First-principles data

Crystal; Space group; Case; Method; Mean outward shift of the defect site's first shell of neighbours [Å]; Largest shift of a host atom [Å]
ordered CaTe0.75Se0.25; Pm-3m, No. 221; Te_Se⁰, 32-site supercell; DFT-HSE06; 0.103; 0.103
Rb2Ti6O13; C2/m, No. 12; V_O⁰ (site 6 of 7), 42-site supercell; DFT-HSE06; 0.017; 0.108
Pb2Sn4Se5Te; P3m1, No. 156; V_Se⁰ (site 4 of 5), 36-site supercell; DFT-r2SCAN; -0.142; 0.400
Zr4NbC5; R-3m, No. 166; V_Zr⁰ (site 1 of 2), 30-site supercell; DFT-r2SCAN; 0.129; 0.140